When HgP (space group R-3m, rhombohedral) is calculated with r2SCAN+rVV10 shifted to the HSE06 gap, the n(0) is 5.08, the high-frequency dielectric constant is 25.8, the index of refraction at 589 nm is 3.75, the long-wavelength Δn is 0.815, the Δn(589 nm) is 0.341 and the direct absorption onset at α = 1 μm⁻¹ is 0.87 eV.